Calculated properties

hafnium nickel phosphide (Hf4NiP) [No. 124] | DFT (r2SCAN) | formation energy from the elements -0.68 eV atom⁻¹
barium magnesium tin sulfide (BaMgSnS4) [No. 9] | DFT (PBE) | formation energy from the elements -1.20 eV atom⁻¹